Simulation summary

At the r2SCAN+rVV10 level, cubic ScF$_{3}$ shows a computed minimum vertical gap between the valence and conduction bands of 7.54 eV.
At the RPBE level, hexagonal Sc$_{5}$Ge$_{3}$ (P6$_{3}$/mcm) shows a unit-cell parameter a of 8.036 angstrom and a unit cell dimension c of 5.971 angstrom. In the lab, it shows a = 7.939, c = 5.883 Å (Mn5Si3 type, x-ray diffraction).